Calculated properties

CCSD(T)//ωB97X-D3(BJ) run on reaction WF2(g) + e⁻ → WF⁻(g) + F(g) (remark: not checked against measurements; a ground state's spin is unsure) finished: thermochemical threshold energy at 0 K = 5.05 eV
r2SCAN+rVV10 run on OH-terminated amorphous HfO2 (6.7 OH nm⁻²), reaction O-H* + Hf(MeCp)2Me2 → O-Hf(MeCp)2Me* + CH4 (Hf(MeCp)2Me2 = dimethylbis(methylcyclopentadienyl)hafnium) at a full inhibitor layer of butanethiol (bound by BuSH + OH* → C4H9S* + H2O; 3.3 per nm²), 1.19 nm² surface unit cell (remark: a surface atom is drawn up, over an unknown barrier; an unconfirmed saddle; one patch of a glass that a learned potential made) finished: Bader charge of the reacting O atom at the transition state = -1.30 e, Bader charge of the reacting H atom at the transition state = 0.50 e, Bader charge of the reacting Hf atom at the transition state = 2.22 e, Bader charge of the reacting C atom at the transition state = -0.47 e
r²SCAN run on Zn/W co-substituted wurtzite GaN with cation-site fractions of 25% Zn and 8.33% W, cell and ions relaxed to zero stress, one Ga32Zn12W4N48 SQS cell, single ferroelectric domain (remark: not checked against measurements; the gap is narrow, which makes responses unsure) finished: elastic constant C11 = 285 GPa, elastic constant C12 = 116 GPa, elastic constant C13 = 92 GPa, elastic constant C33 = 314 GPa, elastic constant C44 = 75 GPa
r2SCAN+rVV10 run on (111)-oriented Si with an otherwise H-saturated surface, reaction CH3* + H* → CH4(g) (recombinative desorption) at two neighbouring top atoms (Si-CH3 and Si-H), 1.15 nm² surface cell finished: zero-point correction to the activation barrier = -0.12 eV
r²SCAN run on InGaZnO4 quenched into the amorphous state at 270 K ps⁻¹, Ga atom (bonded to 5 O at 1.89 to 2.13 Å), defect-free, melt-quenched sample 5 (remark: such values missed their lab check; a learned potential made the glass) finished: quadrupole coupling C_Q of ⁷¹Ga = -22.2 MHz, field-gradient asymmetry η = 0.54
r2SCAN on r2SCAN+rVV10 geometries run on a-SiO2 (normal density, bond-switching model), one CO2 molecule, passing through one cell's bottleneck ring (8 Si, 8 O), centered 2.42 Å from the nearest glass atom before insertion, nearest contact O···O = 2.63 Å (remark: not checked against measurements; the glass is a bond-switching model) finished: barrier to permeation (highest point of the easiest path through the glass, relative to the free gas) = 0.39 eV, barrier to diffusion (highest point of the easiest path through the glass, relative to the lowest site) = 0.63 eV
r²SCAN run on amorphous In-Ga-Zn oxide (In:Ga:Zn = 4:2:3), In atom (neighbours O at 2.13, 2.20, 2.21, 2.26, 2.26 and 2.33 Å; nearest metal Zn at 3.10 Å; 4.94 Å from the defect) at an O vacancy (charge +1; the missing O was bonded to 3 In and 1 Zn; nearest metals Zn at 2.0 Å, In at 2.1 Å, In at 2.5 Å, In at 3.0 Å and Zn at 3.6 Å) (remark: not checked against measurements; a learned potential made the glass; it may ionize in a larger cell; this method's Ga and In couplings were 30 to 70% too small in two measured radicals; the isotropic part lacks core polarization; this form is never the stable one in HSE06) finished: isotropic ¹¹⁵In hyperfine coupling = 209 MHz, principal ¹¹⁵In hyperfine value (smallest in size) = 205 MHz, principal ¹¹⁵In hyperfine value (middle in size) = 206 MHz, principal ¹¹⁵In hyperfine value (largest in size) = 217 MHz
rev-vdW-DF2 + harmonic transition-state theory run on inward diffusion of H at the Rh(100) surface, 1.7 H atoms/nm², from its most stable site on the surface to that up to 2.15 Å deep, no tunneling finished: log10 of the rate constant in s⁻¹ (200 °C) = -0.1, log10 of the rate constant in s⁻¹ (300 °C) = 2.2, log10 of the rate constant in s⁻¹ (400 °C) = 3.8
ωB97M-V/SMD//B3LYP-D4 run on the aqueous cleavage of the Sn-O bond of Sn(OH)3-OIn(OH)2(H2O) (a cluster model of an oxide of In, Ga, Zn or Sn, such as IGZO or ITO) by H3PO4, 3 further explicit waters, etchant at 1 mol/L, a path on which the metal first binds the new group (remark: this method missed its lab check; the change with temperature is unreliable; the metal has fewer neighbors than in many solids, so may react far more easily than its film; the metal may hold too few waters; ωB97M-V's barriers on metals are below measured ones; forms with a further bridge, which can be much lower, were left out) finished: Gibbs energy barrier at 80 °C (largest rise from the reactants or any minimum reached first) = 68.8 kJ/mol, log10 of the Eyring rate per bond in s⁻¹ (80 °C, 1 mol/L of etchant) = 2.7, Gibbs energy barrier at 160 °C (largest rise from the reactants or any minimum reached first) = 69.5 kJ/mol, log10 of the Eyring rate per bond in s⁻¹ (160 °C, 1 mol/L of etchant) = 4.6
transition-state theory on r2SCAN+rVV10 run on bare Ru(0001) slab, reaction [C6H17N2Si]* + Hf(MeCp)2Me(OMe) → Me* + [C6H17N2Si]Hf(MeCp)2(OMe)* (Hf(MeCp)2Me(OMe) = methoxo(methyl)bis(methylcyclopentadienyl)hafnium) at a full inhibitor layer of bis(dimethylamino)dimethylsilane (bound by SiMe2(NMe2)2 → SiC6H17N2* + ½ H2; 1.9 per nm²), A = 1.57 nm², P = 10 Pa (remark: not checked against measurements; an unconfirmed saddle; the product can fall back, so it assumes a further step that takes 1 s; with estimated vibrations) finished: log10 of the net rate per site in s⁻¹, ignoring competing reactions (150 °C) = -20.7, log10 of the net rate per site in s⁻¹, ignoring competing reactions (250 °C) = -20.2, log10 of the net rate per site in s⁻¹, ignoring competing reactions (350 °C) = -19.8
r2SCAN+rVV10 run on rutile TiO2 supercell (8 formula units) containing 1 oxygen vacancy and 2 Al substituting for Ti, most stable candidate in the search, +1% biaxially strained (001) layer with Cm symmetry, rutile prototype axes with b ≥ a (remark: this method missed its lab check; r2SCAN+rVV10 missed a lab check of how strain shifts anatase's soft mode; undoped rutile TiO2 comes out much too soft) finished: soft-mode frequency along a = 261 cm-1, soft-mode frequency along b = 261 cm-1, soft-mode frequency along c = 134 cm-1, soft-mode share of the ionic permittivity along a = 0.15, soft-mode share of the ionic permittivity along b = 0.15, soft-mode share of the ionic permittivity along c = 0.35
ωB97M-V//ωB97X-D3(BJ) run on product complex of the gas-phase silylation Ru(Me-amd)2(CO)2 + Si2H6 → Ru(Me-amd)(SiH3)(CO)2 + SiH3N(C(CH3)(NCH3))(CH3), singlet; Me-amd: N,N'-dimethylacetamidinate (remark: not checked against measurements) finished: enthalpy at 298 K relative to the separated reactants = -117.6 kJ/mol
HISS run on a Si dangling bond (backed by three Si) near the interface of HfO2 on Si(001), 0.6 Å into the Si from interface 1, the upper (001) face of Si against HfO2 (remark: one site in one model; a nearby site is lower; a lower state of another sort isn't counted; the same calculation in HSE06 failed its lab check) finished: effective correlation energy U (charge 0) = 1.01 eV
GGA-PBEsol run on wurtzite GaN with B on 12.5% of the cation sites, stress-free, one quasi-random Ga42B6N48 cell (remark: not checked against measurements) finished: longitudinal sound speed along c at open circuit = 8.20 km/s
harmonic transition-state theory on rev-vdW-DF2 run on decomposition of surface-bound CH2C(O)O to surface-bound CHC(O)O and hydrogen adatom on Ir(111) (remark: this method missed its lab check on barriers) finished: log10 of the forward rate constant in s⁻¹ (200 °C) = 7.8, log10 of the forward rate constant in s⁻¹ (300 °C) = 8.9, log10 of the forward rate constant in s⁻¹ (400 °C) = 9.6, log10 of the backward rate constant in s⁻¹ (300 °C, per site at unit coverages) = 8.2
transition-state theory on optB88-vdW//r2SCAN+rVV10 run on bare Cu(111) slab, reaction triazole → C2H2N3* + H* (by N-H scission; triazole = 1,2,4-triazole), A = 0.88 nm², P = 10 Pa (remark: r2SCAN+rVV10 missed its lab check on sticking probabilities) finished: Arrhenius activation energy of the reaction from the adsorbed state (250 °C) = 0.89 eV, log10 of the rate constant of the reaction from the adsorbed state in s⁻¹ (250 °C) = 4.5, log10 of the reverse rate constant in s⁻¹ (250 °C) = 3.3, log10 of the reaction probability per collision (250 °C) = -5.3
HSE06 (relaxed in HSE06) run on H interstitial in an amorphous In-Ga mixed oxide (In:Ga = 1:5 by moles of metal) (remark: a learned potential made the glass; not checked against measurements; some of its traps are shallow in r2SCAN, and may ionise in a larger cell) finished: standard deviation over sites of the energy as a hydroxyl beside two trapped electrons less that as a hydride (charge -1) = 0.30 eV
HSE06 (partly with r2SCAN force constants) + T-matrix and Boltzmann transport run on β-trisilicon tetranitride, Cr_Si defect, charge q = 0, 2S = 2, n_def = 1×10²⁰ cm⁻³ (remark: the same calculation in r2SCAN missed its lab check; leaves out scattering by the defect's spin or reorientation; this method makes the pure crystal's conductivity far too high) finished: mean phonon-defect scattering rate (2 THz) = 0.49 ns⁻¹, mean phonon-defect scattering rate (3 THz) = 6.4 ns⁻¹, mean phonon-defect scattering rate (4 THz) = 17 ns⁻¹, mean phonon-defect scattering rate (6 THz) = 150 ns⁻¹, mean phonon-defect scattering rate (8 THz) = 120 ns⁻¹, mean phonon-defect scattering rate (12 THz) = 96 ns⁻¹
HSE run on ZrO2 in the polar orthorhombic Pca2_1 structure with La replacing 12.5% and Ti replacing 6.25% of the cations, charge-balanced by vacancies on 3.12% of the O sites, σ = 0, single SQS configuration, Zr26La4Ti2O62 (remark: the polar phase is strongly distorted; linear only in small fields) finished: mean static permittivity (at fixed strain) = 37.7, static permittivity along the long axis a (at fixed strain) = 25.0, static permittivity along b (at fixed strain) = 36.8, static permittivity along the polar axis c (at fixed strain) = 51.4
harmonic transition-state theory on optB88-vdW//rev-vdW-DF2 run on W(CH3)Cl4(a) → WCl4(a) + CH3(a) on the tungsten (110) surface (remark: the same calculation in rev-vdW-DF2 missed its lab check on barriers) finished: log10 of the forward rate constant in s⁻¹ (200 °C) = 8.1, log10 of the forward rate constant in s⁻¹ (300 °C) = 9.0, log10 of the forward rate constant in s⁻¹ (400 °C) = 9.5, log10 of the backward rate constant in s⁻¹ (300 °C, per site at unit coverages) = 4.1
scalar-relativistic r2SCAN run on neutral S atom interacting with a neutral Mo atom in vacuum, lowest state found, impact parameter b = 0, vs. E_cm (remark: not checked against measurements) finished: distance of closest approach (at 1000 eV) = 0.538 Å, distance of closest approach (at 3000 eV) = 0.3668 Å
r²SCAN run on amorphous In2O3 (a-In2O3), O atom (bonded to 4 In; 3.52 Å from the defect) at interstitial H (charge +1; as a hydroxyl; nearest metals In at 2.9 Å, In at 2.9 Å, In at 2.9 Å, In at 3.1 Å and In at 3.1 Å) (remark: such values missed their lab check; a learned potential made the glass) finished: quadrupole coupling C_Q of ¹⁷O = -1.93 MHz, field-gradient asymmetry η = 0.88
detailed balance with unit sticking on optB88-vdW//rev-vdW-DF2 run on H2 adsorbed on Si/Ti-terminated Ti5Si3(0001) (remark: the same calculation in rev-vdW-DF2 missed its lab check on binding energies; the program warned about an electronic state) finished: log10 of the desorption rate constant in s⁻¹ (200 °C) = 11.2, log10 of the desorption rate constant in s⁻¹ (300 °C) = 11.7, log10 of the desorption rate constant in s⁻¹ (400 °C) = 12.0
transition-state theory on rev-vdW-DF2//r2SCAN+rVV10 run on OH-terminated 4H-SiC(0001) (one OH per surface Si atom), Mo(CO)6 adsorbed, A = 0.98 nm², P = 10 Pa (remark: not checked against measurements; on the hexagonally stacked one of this polytype's two terraces) finished: log10 of the equilibrium fractional coverage by the intact molecule, ignoring reactions (250 °C) = -10.6
rev-vdW-DF2 run on Ni(CO)2* dissociation to Ni(CO)* and CO* on the mixed Ni/Si termination of NiSi(010) (b < a < c setting) (remark: this method missed its lab check) finished: activation barrier from the adsorbed reactant = 0.04 eV
optB88-vdW//rev-vdW-DF2 run on the reaction SiI* → I* + Si* on Co/Si-terminated CoSi(100) (remark: not checked against measurements) finished: reaction energy (each species adsorbed separately) = 0.15 eV
rev-vdW-DF2 run on CH2CC/β-Mo2N(001) (mixed Mo/N termination) (remark: the program warned about an electronic state) finished: net Bader charge on the adsorbate = -1.30 e, work function change on adsorption (one adsorbate per 1.08 nm²) = 0.10 eV, highest harmonic wavenumber of the adsorbate = 3080 cm-1
r2SCAN+rVV10//rev-vdW-DF2 run on the reaction 1.321 NbSi2(s) + NbF5(g) → 0.4643 Nb5Si3(s) + 5/4 SiF4(g) (remark: this method missed its lab check, putting depositions too far uphill) finished: electronic reaction energy = -2.28 eV, reaction free energy with each gas at 1 bar (200 °C) = -2.26 eV, reaction free energy with each gas at 1 bar (300 °C) = -2.26 eV, reaction free energy with each gas at 1 bar (400 °C) = -2.26 eV
HSE06+rVV10 on r2SCAN+rVV10 geometries run on one Co atom on suspended single-layer 1H-WS2 with two adjacent S2 double vacancies, each an empty column, relaxed adsorbed position, 77 atoms per periodic cell of the sheet finished: highest filled level relative to the vacuum (on the atom's side) = -5.53 eV, lowest empty level relative to the vacuum (on the atom's side) = -4.64 eV
rev-vdW-DF2 run on bare Mo(110), band of the symmetric C-H stretch of CH3 bonded to C (one mode per cell) at the reacting site after the step EtSH → SEt* + H* (EtSH dissociates at a bond to H), 1.1 nm² cell (remark: such values missed their lab check in r2SCAN+rVV10; the product may have lower forms) finished: harmonic wavenumber = 2932 cm-1
transition-state theory on RPBE//r2SCAN+rVV10 run on OH-terminated α-Al2O3(0001) with a bridging-OH coverage of 15.3 per nm², reaction O-AlMe2* + O3 → O-AlMe(CH2-OOOH)* (oxidant's insertion; following O-H* + AlMe3 → O-AlMe2* + CH4; the grafted Al is bonded to one O and one OH of the surface), surface cell area 1.37 nm² (remark: not checked against measurements; a higher saddle may lie on the way; an electron probably moves on adsorption; its electronic state is in doubt; one determinant describes ozone poorly; the surface has already gained unpaired spins) finished: log10 of the rate constant of crossing the barrier in s⁻¹ (from the adsorbed state, 100 °C) = 2.7, log10 of the rate constant of crossing the barrier in s⁻¹ (from the adsorbed state, 200 °C) = 4.8, log10 of the rate constant of crossing the barrier in s⁻¹ (from the adsorbed state, 300 °C) = 6.1, log10 of the rate constant of crossing the barrier in s⁻¹ (from the adsorbed state, 400 °C) = 7.1
HSE06 on r2SCAN+rVV10 geometries run on wurtzite-type GaN with yttrium substituted on 33.3% of the cation sites, (0001) film, 0% biaxial strain, one Ga32Y16N48 SQS, lowest-barrier unconstrained switching path found, 48 f.u. finished: calculated band gap (at the transition state) = 2.79 eV